DFT results

Within r2SCAN+rVV10 and PBEsol+U, Cu2MnSiTe4 [I-42m] is found to have a maximum TSM electromechanical coupling k² of 0.1 %, a largest thin-film piezoelectric coefficient e31,f of 0.05 C/m2 and a (e31,f²/ε)_max of 0.02 GPa.

Within r2SCAN meta-GGA, Cs₂TeO₃ [No. 150] is found to have a powder SHG coefficient of 1.12 pm/V, a d_max for E(2ω) ∥ E(ω) of 1.63 pm/V and a nonlinear optical Miller delta δM of 0.169 pm/V.

Within HSE06 + spin-orbit coupling, electrons in Rb3TlO3 [P21/c] is found to have an absolute Seebeck coefficient S(T = 600 K) at doping level N = 1e+18 cm⁻³ of -484 μV K⁻¹, an absolute Seebeck coefficient S(T = 600 K) at doping level N = 1e+19 cm⁻³ of -289 μV K⁻¹ and an absolute Seebeck coefficient S(T = 600 K) at doping level N = 1e+20 cm⁻³ of -118 μV K⁻¹.

Electrons in BaSi [Cmcm] was studied in r2SCAN + spin-orbit coupling (remark: The undoped crystal's own electrons and holes change the coefficient by 10 μV/K or more up to 10²¹ per cm³ at 300 K, up to 10²¹ at 600 K and up to 10²¹ at 900 K, and the second set's often at heavier doping and lower temperature too. Those values hang on the overlap, and on giving electrons and holes the same relaxation time. r2SCAN can close a real gap. HSE06 gives these bands no gap), where its absolute Seebeck coefficient S(T = 600 K) at doping level N = 1e+18 cm⁻³ equals -3 μV K⁻¹, its absolute Seebeck coefficient S(T = 600 K) at doping level N = 1e+19 cm⁻³ equals -3 μV K⁻¹, its absolute Seebeck coefficient S(T = 600 K) at doping level N = 1e+20 cm⁻³ equals -6 μV K⁻¹ and its absolute Seebeck coefficient S(T = 600 K) at doping level N = 1e+21 cm⁻³ equals -27 μV K⁻¹.